DFT results

AlNiPdPt in Pmmm, no. 47 by OFR2 => density of states within about 0.4 eV of the Fermi energy 0.738 states/eV per atom, spin polarisation of the electronic states near the Fermi level -28.58 %, maximum local spin moment 0.480 Bohr magnetons
GaZnPO in Pmc21, no. 26 by GGA-PBEsol => V/N 15.5 Å³ per atom